Simulation summary

DFT-r2SCAN gives LiPrO₂ [P2₁/c] (at 300 K) a 50% thermal conductivity accumulation frequency at 100 nm grain size of 66 cm⁻¹ and a 90% thermal conductivity accumulation frequency at 100 nm grain size of 332 cm⁻¹. r2SCAN+rVV10 predicts that TaS₄ [C2/c] (at 600 K) has a 50% thermal conductivity accumulation frequency at 100 nm grain size of 50 cm⁻¹ and a 90% thermal conductivity accumulation frequency at 100 nm grain size of 111 cm⁻¹. DFT-r2SCAN predicts that Zn₅TeSe₄ [I4̄m2] (at 600 K) has a 50% thermal conductivity accumulation frequency at 100 nm grain size of 57 cm⁻¹ and a 90% thermal conductivity accumulation frequency at 100 nm grain size of 111 cm⁻¹. DFT-r2SCAN gives Ba₄Ir₃NbO₁₂ [R3̄m] (at 300 K) a 50% thermal conductivity accumulation frequency at 100 nm grain size of 73 cm⁻¹ and a 90% thermal conductivity accumulation frequency at 100 nm grain size of 259 cm⁻¹. r2SCAN+U gives BiFe(BO₃)₂ [R3̄] (at 600 K) a 50% thermal conductivity accumulation frequency at 100 nm grain size of 75 cm⁻¹ and a 90% thermal conductivity accumulation frequency at 100 nm grain size of 296 cm⁻¹. DFT-r2SCAN predicts that ErPO4 [I41/amd] (at 300 K) has a 50% thermal conductivity accumulation frequency at 100 nm grain size of 87 cm⁻¹ and a 90% thermal conductivity accumulation frequency at 100 nm grain size of 201 cm⁻¹. r2SCAN+U+rVV10 predicts that VNICl3 [P-1] (at 300 K) has a 50% thermal conductivity accumulation frequency at 100 nm grain size of 35 cm⁻¹ and a 90% thermal conductivity accumulation frequency at 100 nm grain size of 104 cm⁻¹. r2SCAN+rVV10 predicts that CsYSe₄ [P4/nbm] (at 300 K) has a 50% thermal conductivity accumulation frequency at 100 nm grain size of 45 cm⁻¹ and a 90% thermal conductivity accumulation frequency at 100 nm grain size of 105 cm⁻¹. DFT-r2SCAN gives RbHB₂P₂O₉ [P2₁/c] (at 300 K) a 50% thermal conductivity accumulation frequency at 100 nm grain size of 165 cm⁻¹ and a 90% thermal conductivity accumulation frequency at 100 nm grain size of 511 cm⁻¹. r2SCAN+rVV10 gives BaCaAg₂As₂ [P3̄m1] (at 300 K) a 50% thermal conductivity accumulation frequency at 100 nm grain size of 57 cm⁻¹ and a 90% thermal conductivity accumulation frequency at 100 nm grain size of 99 cm⁻¹. r2SCAN+U gives ZnCoO₃ [C2/c] (at 300 K) a 50% thermal conductivity accumulation frequency at 100 nm grain size of 73 cm⁻¹ and a 90% thermal conductivity accumulation frequency at 100 nm grain size of 212 cm⁻¹. r2SCAN+rVV10 gives CsGdSiS₄ [P2₁2₁2₁] (at 600 K) a 50% thermal conductivity accumulation frequency at 100 nm grain size of 41 cm⁻¹ and a 90% thermal conductivity accumulation frequency at 100 nm grain size of 157 cm⁻¹. DFT-r2SCAN predicts that Lu₂O₂(O₂) [C2/m] (at 300 K) has a 50% thermal conductivity accumulation frequency at 100 nm grain size of 100 cm⁻¹ and a 90% thermal conductivity accumulation frequency at 100 nm grain size of 182 cm⁻¹. DFT-r2SCAN gives Ca₂YbRuO₆ [P2₁/c] (at 300 K) a 50% thermal conductivity accumulation frequency at 100 nm grain size of 73 cm⁻¹ and a 90% thermal conductivity accumulation frequency at 100 nm grain size of 207 cm⁻¹. DFT-r2SCAN gives La₃PdO₆ [R3̄] (at 300 K) a 50% thermal conductivity accumulation frequency at 100 nm grain size of 61 cm⁻¹ and a 90% thermal conductivity accumulation frequency at 100 nm grain size of 165 cm⁻¹. r2SCAN+rVV10 predicts that Nb₂PdSe₂S₄ [C2/m] (at 300 K) has a 50% thermal conductivity accumulation frequency at 100 nm grain size of 75 cm⁻¹ and a 90% thermal conductivity accumulation frequency at 100 nm grain size of 172 cm⁻¹.